At the transition-state theory on r2SCAN+rVV10 (no better than guessing on published processes) level, the initial uptake of HfCl4 after the inhibitor ethanol (100 Pa; a full layer wherever it stays) on bare TiN(100) versus amorphous SiO2 with 4.1 OH per nm² (precursor gas at 10 Pa) (remark: this method missed its lab check on sticking probabilities; first steps on ideal surfaces, not a film's selectivity; one patch of a glass that a learned potential made; the slab has a lower form; this approach missed its lab check on selectivity; uptake on TiN(100) is rough) shows a log10 of the uptake rate on TiN(100) over that on SiO2 (150 °C) of -12.1, a log10 of the uptake rate on TiN(100) over that on SiO2 (250 °C) of -10.6 and a log10 of the uptake rate on TiN(100) over that on SiO2 (350 °C) of -9.7.